Simulation summary

## clean (0001) surface of β-Si₃N₄, surface Si atom (bonded to 3 N, and to N of the adsorbate; 0.2 Å below the adsorbate-free surface's top heavy atom; one of 2 alike) beside reacted HfCp(NMe2)3 (split into C11H22HfN3 (on N and Si) and H (on N)), surface concentration Γ = 0.67 nm⁻²
r2SCAN+rVV10 results
remark: the surface is metastable, as it has a lower form; other products may be lower
smallest bond length d(Si–N): 1.64 Å
max. Si-N bond distance: 1.79 Å
Si–N bond length to the adsorbate: 1.86 Å